Computed values

formula	symmetry	system	theory	remark	result
Ti6Zr2Si7Ge	Cm	neutral titanium monovacancy (V_{Ti}) (site 4 of 5), vs. pure elements, 32 atoms/cell	LDA	doubtful: it includes the strain energy of another functional's geometry	defect formation energy 3.55 eV
YHBrI	P63mc	nanosheet, 3L	HSE06+D3	-	vertical distance between the top and bottom atoms 19.18 Å; average spacing between adjacent layers 7.590 Å
SnPb3S4	Pm	antimony incorporated on the tin sublattice (Sb_{Sn}), on 1 of 4 sublattice sites	vdW-DF2	doubtful: it includes the strain energy of another functional's geometry	energy of substitution 1.41 eV
ordered In0.6Ga0.4P	C2	germanium incorporated on the phosphorus sublattice (Ge_{P}) (site 1 of 3), on 1 of 15 sublattice sites	r2SCAN	-	energy of substitution 1.79 eV